Simulation summary

one-shot HSE06 on r2SCAN+rVV10 orbitals and geometries predicts that an isolated slab with 6 metal-atom layers built from bulk ferroelectric Pca21 Hf0.5Zr0.5O2 in the (001) orientation (polar axis c, Hf and Zr in alternate planes, with 2 NH3 taken up on each face per 26 Å² cell, faces named by its polarization as cut) (remark: not checked against measurements; the lowest empty level may be a vacuum state; the film left that phase as it relaxed, and what it became depends on the search; sensitive to the arrangement of H; the k-mesh can miss a band edge) has an electron affinity E_vac − E_C on the side with negative bound polarization charge of 0.57 eV and a calculated band-gap energy (counting any surface states) of 4.53 eV.